Simulation summary

r2SCAN run on ordered Mg0.5Zn0.5O [#26], P at the O position (P_O), ordered alloy, 2a site coordinated by 2 Mg and 2 Zn at an average distance of 1.98 Å finished: distance from the P atom to its nearest neighbour, Zn (charge 0) = 2.21 Å, displacement of the P atom from the lattice site (charge 0) = 0.09 Å, distance from the P atom to its nearest neighbour, Zn (charge -1) = 2.19 Å, displacement of the P atom from the lattice site (charge -1) = 0.04 Å